[HSE06 hybrid DFT] LuY2O4F in C2/m: calculated band gap = 5.1 eV